Calculated properties

bixbyite In2O3 (Ia-3), Zn on In's site, charge +1, spin 1, on the In site with 6 O at a mean 2.19 Å, about C2 symmetry, nucleus: In with 6 O at 2.11 to 2.25 Å, 4.36 Å from the atom with the most spin, mean of 2 alike by DD-PBE0 on HSE06 geometries (remark: a lower, rearranged state exists) -> quadrupolar coupling constant C_Q of ¹¹⁵In -142 MHz, net spin within the atom's Voronoi cell 0.000 electrons